Simulation summary

substitutional SH on the Se site in a freestanding 2H-WSe2 monolayer
functional: HSE06
most stable charge with Fermi level in mid gap: 1 e
highest stable charge: 1 e
lowest stable charge: 0.00 e

a-InGaZnO (In:Ga:Zn = 1:3:2), O atom (bonded to 2 Ga and 1 Zn; 2.76 Å from the defect) at an O vacancy (charge +2; the missing O was bonded to 1 In and 2 Ga; nearest metals Ga at 2.3 Å, In at 2.3 Å, Ga at 2.8 Å, Ga at 3.2 Å and Ga at 3.2 Å)
functional: HSE06 on r2SCAN geometries
remark: such values missed their lab check; a learned potential made the glass
quadrupole coupling C_Q of ¹⁷O: 6.15 MHz

amorphous InGaZnO4, Zn atom (with a share of the trapped electrons; neighbours O at 2.02, 2.05, 2.11 and 2.43 Å; nearest metal In at 2.69 Å; 2.67 Å from the defect) at interstitial H (charge -1; as a hydroxyl; nearest metals Ga at 2.3 Å, Ga at 2.4 Å, Ga at 2.7 Å, Zn at 2.7 Å and Zn at 2.7 Å)
functional: HSE06 on r2SCAN geometries
remark: such values missed their lab check; a learned potential made the glass; the structure isn't a minimum in HSE06; it may ionize in a larger cell; metals trap two of the electrons, and in HSE06 such forms are almost never as stable as charge +1; includes a lasting rearrangement of the glass
quadrupole coupling C_Q of ⁶⁷Zn: 19.6 MHz
field-gradient asymmetry η: 0.41

alpha-quartz silicon(IV) oxide [P3221], Si-site Pt
functional: r2SCAN
distance from the Pt atom to its nearest neighbour, O (charge -2): 2.03 Å
displacement of the Pt atom from the lattice site (charge -2): 0.02 Å
distance from the Pt atom to its nearest neighbour, O (charge -4): 2.04 Å
displacement of the Pt atom from the lattice site (charge -4): 1.30 Å

amorphous In-Zn-O with In:Zn = 1:1, Zn atom (bonded to 4 O; 3.11 Å from the defect) at interstitial H (charge -1; as H on metal; nearest metals Zn at 1.7 Å, Zn at 1.8 Å, In at 2.8 Å, Zn at 2.9 Å and Zn at 3.1 Å)
functional: HSE06 on r2SCAN geometries
remark: such values missed their lab check; a learned potential made the glass; usually not the lowest form at this charge
quadrupole coupling C_Q of ⁶⁷Zn: 24.7 MHz

ZrSi2-type hafnium digermanide, r2SCAN structure, axes c < a < b
functional: LAK + Boltzmann transport with a constant mean free path
remark: the same calculation in r2SCAN missed its lab check; so anisotropic that a polycrystal's value can lie far from the mean
ordinary weak-field Hall coefficient at 295 K (negative if electron-like) (field along a): -26.3 ×10⁻¹⁰ m³/C
ordinary weak-field Hall coefficient at 295 K (negative if electron-like) (field along b): -8.30 ×10⁻¹⁰ m³/C
ordinary weak-field Hall coefficient at 295 K (negative if electron-like) (field along c): -27.5 ×10⁻¹⁰ m³/C
ordinary weak-field Hall coefficient at 295 K (negative if electron-like) (averaged over directions): -20.7 ×10⁻¹⁰ m³/C

gas-phase DI channel e⁻ + RuI2(CO)2 → 2e⁻ + RuI(CO)2⁺ + I
functional: CCSD(T)//ωB97X-D3(BJ)
remark: not checked against measurements
thermochemical threshold energy at 0 K: 10.39 eV

4H-SiC [P63mc], interstitial O, 4H polytype, charge -2, C3v symmetry, atom: the defect's O, with 4 Si as neighbours
functional: PBEsol at r2SCAN's lattice
remark: further local modes may be missing
single-atom (Einstein) wavenumber (stiffest axis, with all other atoms held): 649 cm-1

V_O in an amorphous-HfO2 stack between TaN(001) electrodes, 3.8 Å from the electrode's outer plane at interface 1, in the amorphous HfO2, at a site bonded to 3 Hf, 8.0×10¹³ per cm²
functional: r2SCAN
remark: one site in one model; not checked against measurements
formation energy at the electrode's Fermi level (against O2 molecules): 6.04 eV
scavenging energy to move this site's O into the electrode (negative if favourable) (between the electrode's inner atoms): 5.02 eV
scavenging energy to move this site's O into the electrode (negative if favourable) (in a vacancy of N that the electrode already has): 4.13 eV
energy to move this site's O to the nearer interface (negative if favourable): 0.74 eV

the gas-phase reaction InMe3 + HF → InMe2F + CH4
functional: PBE0-D3(BJ)
magnitude of the transition state's imaginary frequency: 774 cm-1
F-H distance in the transition state (breaking bond): 1.108 Å
In-C distance in the transition state (breaking bond): 2.372 Å
C-H distance in the transition state (forming bond): 1.476 Å
In-F distance in the transition state (forming bond): 2.299 Å

W (110), bare, reaction [O]* + Mo(CO)6 → [O]Mo(CO)5* + CO at a full inhibitor layer of CF3COOH (bound by CF3COOH → C2OF3* + O* + ½ H2; 3.4 per nm²), 1.48 nm² cell, gas at 10 Pa
functional: transition-state theory on optB88-vdW//r2SCAN+rVV10
remark: not checked against measurements; no saddle was found; the products lie above the transition state; with estimated vibrations
log10 of the reaction probability per collision (250 °C): -10.8

Mo(110) with a terrace O density of 3.6 per nm², etch step *MoO2 + *O → MoO3(g) (the Mo is an adatom, and takes O from the terrace), 1.12 nm² cell
functional: rev-vdW-DF2//r2SCAN+rVV10
remark: not checked against measurements; a lower path may exist; its electronic state is in doubt
activation barrier: 1.30 eV
reverse barrier (from an intermediate): 0.38 eV
overall barrier (largest rise from any state to a later one, desorption included): 6.86 eV

aqueous-phase [TiO(H2O)5]2+, octahedral, singlet
functional: ωB97M-V/SMD//B3LYP-D4 with no outer waters
Wiberg bond order from Ti to oxo: 2.12
lowest Wiberg bond order from Ti to water: 0.18
highest Wiberg bond order from Ti to water: 0.40

amorphous Al2O3 with 7.2 OH per nm², reaction BuCCH → C6H9* + H* (by C-H scission; BuCCH = 1-hexyne), 1.11 nm² cell, gas at 10 Pa
functional: transition-state theory on r2SCAN+rVV10
remark: this method missed its lab check on sticking probabilities; a lower path may exist; includes a surface proton's move; one patch of a glass that a learned potential made; the product can fall back, so it assumes a further step that takes 1 s; the slab has a lower form; with estimated vibrations
log10 of the net rate per site in s⁻¹, ignoring competing reactions (150 °C): -14.1
log10 of the net rate per site in s⁻¹, ignoring competing reactions (250 °C): -14.3
log10 of the net rate per site in s⁻¹, ignoring competing reactions (350 °C): -14.5
log10 of the net rate per site in s⁻¹, ignoring competing reactions (450 °C): -14.6

polar o-Hf0.75Zr0.25O2 with 6.25% of the cations replaced by La and 1.56% of the O sites left vacant as compensation, stress-free, one quasi-random Hf23Zr7La2O63 cell
functional: r2SCAN
remark: not checked against measurements
mean optical permittivity: 4.75

an isolated pair of neutral Sb and Xe atoms, lowest electronic state found, spin-unrestricted
functional: scalar-relativistic r2SCAN
net number of unpaired spins (1.4 Å apart): 1
net number of unpaired spins (1.5 Å apart): 1
net number of unpaired spins (1.6 Å apart): 1
net number of unpaired spins (1.8 Å apart): 1
net number of unpaired spins (2 Å apart): 1
net number of unpaired spins (2.2 Å apart): 1

2H-MoS2 [P63/mmc], Te on S's site
functional: r2SCAN+rVV10 with HSE06 band edges
only stable charge: 0.00 e

the gas-phase reaction cyclo[C(CH3)CH2CH2CHCHCH] → cyclo[C(CH3)CHCH2CHCHCH] + H
functional: ωB97M-V//PBE0-D3(BJ)
remark: not checked against measurements
reaction enthalpy at 298 K: 317.5 kJ/mol

gaseous ZnMe(StBu), name: (tert-butanethiolato)(methyl)zinc
functional: ωB97M-V//ωB97X-D3(BJ)
Zn 4s share of the extra electron's orbital in the relaxed anion: 40 %
C 2p share of the extra electron's orbital in the relaxed anion: 10 %
S 3p share of the extra electron's orbital in the relaxed anion: 6 %
C 2s share of the extra electron's orbital in the relaxed anion: 5 %
share of the extra electron's orbital in the relaxed anion that lies outside the free atoms' occupied shells: 34 %
root-mean-square radius of the extra electron's orbital in the relaxed anion: 2.5 Å

bare C54-TiSi2(001), surface Ti atom (bonded to H and 8 Si, and to Si of the adsorbate; 0.1 Å above the adsorbate-free surface's top heavy atom) beside intact adsorbed SiH2Cl2, coverage 0.64 per nm²
functional: RPBE ΔSCF on r2SCAN+rVV10 geometries
remark: its lab check passed, but had no case like this; the thin slab distorts; the surface is metastable, as it has a lower form; its calibration, in a metal, may not carry over; at best metastable, as a reacted form is lower
core-level Ti 2p3/2 binding energy (from the Fermi level, calibrated to one measured line): 453.90 eV

a-InGaZnO (In:Ga:Zn = 2:1:3), In atom (bonded to 5 O; to 6 O without the defect; 3.70 Å from the defect) at interstitial H (charge +1; as a hydroxyl; nearest metals Zn at 2.3 Å, Zn at 2.4 Å, Ga at 2.5 Å, In at 2.9 Å and In at 2.9 Å)
functional: HSE06 on r2SCAN geometries
remark: such values missed their lab check, which had only other elements; a learned potential made the glass
quadrupole coupling C_Q of ¹¹⁵In: 245 MHz

self-trapped hole center in the peroxide configuration (q = +2) in amorphous In-Ga-Zn oxide (1:1:2 cation ratio), on atoms within a few Å of an O site at the top of the valence band, originally bonded to Zn at 1.82 Å, Zn at 1.91 Å, In at 2.14 Å
functional: HSE06 (relaxed in HSE06)
remark: a learned potential made the glass; not checked against measurements, and a related check on crystals missed; one site in one model
transition level below conduction band (+2/0): 1.82 eV
transition level above valence band (+2/0): 0.64 eV

gaseous SeMe(SMe), name: (methanethiolato)(methyl)selenium
functional: ωB97M-V//ωB97X-D3(BJ)
remark: not checked against measurements
vertical ionization energy: 8.60 eV
adiabatic ionization energy: 7.87 eV
adiabatic electron affinity: 0.36 eV
anion vertical detachment energy: 1.76 eV

a-InGaZnO (In:Ga:Zn = 2:1:1), O atom (bonded to 2 In and 1 Ga; 2.85 Å from the defect) at an O vacancy holding two H (charge 0; as two H on metals; the missing O was bonded to 1 In, 1 Ga and 2 Zn; nearest metals In at 1.9 Å, Ga at 2.0 Å, Zn at 2.1 Å, Zn at 2.2 Å and Zn at 3.6 Å)
functional: HSE06 on r2SCAN geometries
remark: such values missed their lab check; a learned potential made the glass
quadrupole coupling C_Q of ¹⁷O: 5.50 MHz